LaIr4Ge6 (space group I-42m) by r2SCAN+SOC -> E_f -0.51 eV atom⁻¹